* (100)-oriented tetragonal BaAl₁₁ surface (I4₁/amd): DFT-r2SCAN surface energy 0.8 J/m²
* dehydrated dioptase (copper metasilicate), (101̄1) face: r2SCAN+U+rVV10 surface energy 0.8 J/m²
* (0001)-oriented rhombohedral Sb₂Se₂S surface (R3m): r2SCAN+rVV10 surface energy 0.2 J/m²
* (221̄)-oriented monoclinic Zn₃TeSe₂ surface (Cc): r2SCAN+rVV10 surface energy 0.6 J/m²
* (100)-oriented orthorhombic NaCuZrSe₃ surface (Pnma): r2SCAN+rVV10 surface energy 0.4 J/m²
* (112̄3)-oriented rhombohedral PdAu₆ surface (R3̄m): DFT-r2SCAN surface energy 1.1 J/m²
* (011)-oriented orthorhombic Pd₂Te surface (Pnma): DFT-r2SCAN surface energy 0.5 J/m²
* MgIrGe (Pnma), (001) surface: DFT-r2SCAN surface energy 1.3 J/m²
* (110)-oriented tetragonal Hf₅Ru₃ surface (P4/mmm): DFT-r2SCAN surface energy 2.1 J/m²
* (103)-oriented tetragonal Ag₁₆CdB₁₅Se₃₂ surface (I4̄): DFT-r2SCAN surface energy 0.3 J/m²
* (100)-oriented orthorhombic BaLa₂O₄ surface (Pnma): DFT-r2SCAN surface energy 0.8 J/m²
* (202̄1)-oriented hexagonal Pt₂B surface (P6₃/mmc): DFT-r2SCAN surface energy 1.3 J/m²
* (0001)-oriented trigonal Ce₃Al₄Si₆ surface (P3̄m1): DFT-r2SCAN surface energy 0.9 J/m²
* (213̄0)-oriented hexagonal Ca₃Cu₈Sn₄ surface (P6₃mc): DFT-r2SCAN surface energy 1.1 J/m²
* (201)-oriented tetragonal Mg₄TeSe₂S surface (P4̄m2): DFT-r2SCAN surface energy 0.6 J/m²
* Hf7WO16 (P1), (001) surface: DFT-r2SCAN surface energy 1.5 J/m²
* (111̄)-oriented monoclinic BiAl(BO₃)₂ surface (C2): r2SCAN+rVV10 surface energy 1.0 J/m²
* SrMg6In2 (P4/mmm), (113) surface: DFT-r2SCAN surface energy 0.7 J/m²
* (101)-oriented β-Rh₂As surface: DFT-r2SCAN surface energy 1.5 J/m²
* (211)-oriented tetragonal Fe₁₁Rh₅ surface (P4/mmm): DFT-r2SCAN surface energy 2.5 J/m²
* (112̄0)-oriented 10H-silicon carbide surface (P3m1): r2SCAN+rVV10 surface energy 3.3 J/m² [expt.: SiC (phase not stated): mean surface energy 2.8 J/m² (ceramic)]
* (111)-oriented monoclinic Zr₂CoP surface (P2₁/m): DFT-r2SCAN surface energy 1.7 J/m²
* (100)-oriented cubic GeSi₇ surface (P4̄3m), another termination: r2SCAN+rVV10 (remark: may be polar) surface energy 1.5 J/m²
* B2 MnNi (Pm-3m), (210) surface: DFT-r2SCAN surface energy 2.2 J/m²